Simulation summary

[r²SCAN with half a core hole] amorphous In2O3, O atom (neighbours In at 2.05 Å (which has 4 O), In at 2.12 Å (6 O), In at 2.20 Å (5 O); 2.12 Å from the defect) at an O vacancy (charge +2; the missing O was bonded to 4 In; nearest metals In at 2.2 Å, In at 2.5 Å, In at 2.9 Å, In at 3.0 Å and In at 3.6 Å), 1 eV broadening, energy scale calibrated to ZnO's measured peak (remark: such values missed their lab check; a learned potential made the glass): E_onset (O K-edge, σ = 0.25 Mb) = 530.97 eV, O K-edge XAS intensity-weighted average energy (IWAE, 528–548 eV) = 538.18 eV, oxygen K-edge absorption peak energy (1st of 2 peaks) = 533.2 eV, O K-edge NEXAFS peak energy (2nd peak out of 2) = 537.9 eV
[binary-encounter-Bethe (BEB) theory on Hartree-Fock orbitals with an ωB97M-V threshold] gaseous Ta(NEt)Cl3, name: trichloro(ethylimido)tantalum (remark: not checked against measurements; Hartree-Fock's electronic state may differ from DFT's): total electron ionization (EI) cross-section maximum = 19.9 Å², electron energy E_max at peak ionization cross section = 74 eV
[r²SCAN ΔSCF on r²SCAN+rVV10 geometries] (1̄11)-oriented monoclinic HfO₂ after surface hydroxylation (2.3 × 10¹⁴ terminal and 2.3 × 10¹⁴ bridging OH groups/cm²), surface O atom (bonded to Mo of the adsorbate; accepting an H bond from O; 0.7 Å above the adsorbate-free surface's top heavy atom) beside the adsorbed product of the step O-H* + MoOCl4 → O-MoOCl3* + HCl, coverage 0.76 per nm² (remark: its lab check passed, but had no case like this; the product may have lower forms): O 1s XPS binding energy referred to the vacuum level of the surface before adsorption and calibrated to a single measured peak = 536.01 eV, O 1s relative binding energy (substrate line set to zero) = 0.81 eV, O 1s initial-state shift vs. the substrate line = 1.21 eV, final-state contribution to the O 1s core-level shift relative to the substrate peak = -0.40 eV
[B2GP-PLYP-D3(BJ)//ωB97X-D3(BJ)] gas-phase dissociative electron attachment e⁻ + Nb(NtBu)Cl → Nb(NtBu) + Cl⁻ (remark: not checked against measurements): thermodynamic energy threshold E_thr at 0 K = 1.30 eV
[r²SCAN with HSE06 band edges] Cu2O [Pn-3m], Si on O's site, with the pure elements as reservoirs (remark: not checked against measurements): energy of defect formation with the Fermi level at the gap centre = 3.61 eV, energetically most favorable charge state, Fermi level halfway between VBM and CBM = 0.00 e
[HISS] C vacancy near the interface of SiO2 on 4H-SiC(11-20), 2.2 Å into the 4H-SiC from interface 2, at a site bonded to 4 Si (remark: one site in one model; the defect moves or rebonds away from this site; the same calculation in HSE06 missed its lab check): defect level (+2/+1) above E_V of 4H-SiC = 0.26 eV, defect level (+1/0) above E_V of 4H-SiC = 2.06 eV
[transition-state theory on rev-vdW-DF2//r²SCAN+rVV10] clean Cu(111), reaction HfCp(NMe2)3 → C11H22HfN3* + H* (by C-H scission; HfCp(NMe2)3 = (cyclopentadienyl)tris(dimethylamido)hafnium) at a full inhibitor layer of butylphosphonic acid (bound by BuPO3H2 → PC4H10O3* + ½ H2; 5.4 per nm²), less one molecule per cell,, 1.48 nm² cell, gas at 10 Pa (remark: not checked against measurements; a surface atom is drawn up, over an unknown barrier; from a constrained structure, not a true saddle; the inhibitors move aside, over an unknown barrier; the reference layer relaxed to a lower form; with estimated vibrations): lg(k/s⁻¹) for the reaction starting from the adsorbed state, 250 °C = -14.2
[PBE0-D3(BJ)] gaseous GeMe3Et: dipole moment μ = 0.10 D, HOMO energy level = -7.57 eV, calculated energy difference between the LUMO and the HOMO = 7.31 eV, zero-point correction = 459.5 kJ/mol, S° at T = 298 K = 424 J/(mol K), harmonic frequency of the mode with the highest IR intensity = 837 cm⁻¹
[ωB97M-V//ωB97X-D3(BJ)] protolytic cleavage of a ligand from TiI₄ by HN(CH₃)₂ yielding Ti(N(CH₃)₂)I3 and HI in the gas phase: Eckart tunneling correction factor for the highest transition state at 100 °C = 1.6, Eckart tunneling correction factor for the highest transition state at 200 °C = 1.3, Eckart tunneling correction factor for the highest transition state at 300 °C = 1.2, Eckart tunneling correction factor for the highest transition state at 400 °C = 1.2
[PBEsol (partly with r²SCAN force constants) + T-matrix and Boltzmann transport] 3C-GaP, Ge_Ga, charge +1, no free-carrier scattering, 1e20 defects/cm³ (remark: the same calculation in r2SCAN missed its lab check on dopants that give free carriers; the defect's scattering is probably a little low): κ_L (300 K, boundary MFP 20 nm) = 7.74 W/(m K), κ_L (300 K, boundary MFP 100 nm) = 20.3 W/(m K), κ_L (300 K, boundary MFP 1000 nm) = 51.0 W/(m K)
[harmonic transition-state theory on optB88-vdW//rev-vdW-DF2] the reaction HCOOH* → CHOH* + O* on Ru(0001) precovered with 1.9 (EtCp) per nm², 1.59 nm² cell (remark: the same calculation in rev-vdW-DF2 missed its lab check on clean surfaces' barriers): log10 of the forward rate constant in s⁻¹ at 200 °C = 4.1, log10 of the forward rate constant in s⁻¹ at 300 °C = 5.6, log10 of the forward rate constant in s⁻¹ at 400 °C = 6.6
[r²SCAN+rVV10] TiN(111), with a full layer of O in the places of the next N, after adsorbing 3.2 Cl per nm², removal of one surface atom as TiCl(g), 0.93 nm² cell (remark: not checked against measurements; a rebuilt layer, which a real surface needn't reach; an upper bound): lowest removal energy found among the sites, with any ligands supplied by the surface = 7.80 eV
[PBEsol] Co [P63/mmc], free-standing 0.85 nm diameter [0001] nanowire, 22 atoms per repeat (remark: not checked against measurements): energy per atom relative to the bulk crystal at 0 K = 0.932 eV atom⁻¹, energy relative to bulk, normalised to the nominal surface area (T = 0 K) = 3.09 J/m2
[r²SCAN] amorphous Ga-Zn oxide (Ga:Zn = 1:5), Zn atom (neighbours O at 1.90, 1.93, 1.99 and 2.00 Å; nearest metal Zn at 2.74 Å; 4.1 Å from the defect) at an O vacancy holding one H (charge 0; as H on metal; the missing O was bonded to 1 Ga and 3 Zn; nearest metals Ga at 1.7 Å, Zn at 2.0 Å, Zn at 2.0 Å, Zn at 2.2 Å and Zn at 3.1 Å) (remark: not checked against measurements; a learned potential made the glass; the isotropic part lacks core polarization; this form is never the stable one in HSE06): A_iso(⁶⁷Zn) = 11.9 MHz, smallest-magnitude principal component of the zinc-67 hyperfine interaction = 11.0 MHz, intermediate-magnitude principal value of the ⁶⁷Zn hyperfine tensor = 11.3 MHz, principal ⁶⁷Zn hyperfine coupling constant of largest magnitude = 13.2 MHz
[r²SCAN ΔSCF on r²SCAN+rVV10 geometries] β-Si₃N₄ (0001) facet functionalized with NH₂ at 6.0/nm² and NH at 6.0/nm², C atom (in C10H24MoN3; bonded to 3 H and N; one of 2 alike) of the adsorbed product of the step N-H* + Mo(NtBu)2(NMe2)2 → N-Mo(NtBu)2(NMe2)* + HNMe2, coverage 0.67 per nm² (remark: not checked against measurements; the product may have lower forms): core-level C 1s binding-energy shift (relative to C bonded to 3 H and N in gaseous Mo(NtBu)2(NMe2)2) = -1.01 eV, initial-state part of the C 1s shift (relative to C bonded to 3 H and N in gaseous Mo(NtBu)2(NMe2)2) = -0.08 eV, final-state (screening) part of the C 1s shift (relative to C bonded to 3 H and N in gaseous Mo(NtBu)2(NMe2)2) = -0.93 eV
[rev-vdW-DF2] (2×1) reconstruction of clean Si(001), band of the antisymmetric Si-Cl stretch of Cl bonded to Si (one mode per cell) at the reacting site after the step SiH2Cl2(g) → SiHCl2* + H* (at the two atoms of one dimer (bare Si and bare Si)), 2.4 nm² cell (remark: the product may have lower forms): harmonic vibrational wavenumber ν̃ = 539 cm⁻¹
[HSE06 + Boltzmann transport with a constant mean free path] Mg₂Ga [P6̄2c], r2SCAN structure (remark: not checked against measurements): three-axis-averaged transverse orbital Δρ/ρ(0) at Bℓ = 100 T nm (ℓ the mean free path) = 6.0 %, three-axis-averaged transverse orbital Δρ/ρ(0) at Bℓ = 1000 T nm (ℓ the mean free path) = 110 %, longitudinal orbital magnetoresistance Δρ/ρ at Bℓ = 100 T nm, averaged over three axes = 2.4 %, longitudinal orbital magnetoresistance Δρ/ρ at Bℓ = 1000 T nm, averaged over three axes = 27 %
[CCSD(T)//ωB97X-D3(BJ)] the gas-phase dissociative electron attachment e⁻ + c-C3F6 → C3F5 (SMILES F[C]1C(F)(F)C1(F)F) + F⁻, parent molecule: hexafluorocyclopropane (remark: not checked against measurements): thermodynamic energy threshold E_thr at 0 K = 1.65 eV
[r²SCAN+rVV10] hydroxylated MgO(111), with 13.1 bridging OH per nm², after adsorbing 6.6 HF per nm², 0.92 nm² cell (remark: a rebuilt layer, which a real surface needn't reach; from a provisional projection): mean F-Mg ICOHP for added fluorine bonded to 3 Mg = -1.25 eV, mean F-Mg bond order (ICOBI) for added F bonded to 3 Mg = 0.10
[ωB97M-V//ωB97X-D3(BJ)] gaseous MoO(NMe2)2⁻, anion of: bis(dimethylamido)oxomolybdenum: ground-state multiplicity = 2
[rev-vdW-DF2] H transfer from adsorbed CH₃OH to adsorbed acac, giving Hacac* + CH₃O*, on Mo(110), Hacac: acetylacetone (enol), acac: acetylacetonate (remark: not checked against measurements): ΔE of reaction with adsorbates at infinite separation = -0.34 eV
[r²SCAN] Ir [Fm-3m], free-standing 3.11 nm thick (111) film, 14 atomic layers: relaxed interlayer distance between layers 1 and 2 from the top = 2.174 Å, relaxed interlayer distance between layers 2 and 3 from the top = 2.210 Å, relaxed interlayer distance between layers 3 and 4 from the top = 2.234 Å
[r²SCAN-D4//ωB97X-D3(BJ)] gas-phase formation of MoH(O)₂I and SiHCl₂I from MoO₂I₂ and SiH₂Cl₂ via ligand exchange (remark: not checked against measurements): enthalpy of reaction at 298 K = 65.8 kJ/mol
[scalar-relativistic PBE0] an isolated pair of neutral C and Ru atoms, lowest electronic state found, relative to the separate atoms (remark: not checked against measurements): E_int at R = 0.45 Å = 736.7 eV, E_int at R = 0.5 Å = 545.5 eV, E_int at R = 0.6 Å = 310.1 eV, E_int at R = 0.7 Å = 175.8 eV, E_int at R = 0.8 Å = 96.24 eV, E_int at R = 0.9 Å = 50.64 eV